{"formula": "thermal ALD of Al3Ta on Al-terminated Al3Ta(110) from TaCp(CO)4, then Al(CH3CH(CH2)CH3)3", "case": "doses: 10 Pa for 2 s then 100 Pa for 10 s, with 5 s purges", "xc": "a mean-field microkinetic model on RPBE//rev-vdW-DF2 (worse than guessing on published processes)", "remark": "this model missed its lab check; the model has no sink for the precursor's carbon, so any that stays limits growth; saturation is unsure, as dense layers rebuild the surface; no growth of Al3Ta; that may be false, as this functional puts deposition too far uphill", "net Al gain per ALD cycle at a substrate temperature of 100 °C [atoms/nm²]": 0.00, "net Ta gain per ALD cycle at a substrate temperature of 100 °C [atoms/nm²]": 0.00, "net Al gain per ALD cycle at a substrate temperature of 200 °C [atoms/nm²]": 0.00, "net Ta gain per ALD cycle at a substrate temperature of 200 °C [atoms/nm²]": 0.00, "net Al gain per ALD cycle at a substrate temperature of 300 °C [atoms/nm²]": 0.00, "net Ta gain per ALD cycle at a substrate temperature of 300 °C [atoms/nm²]": 0.00}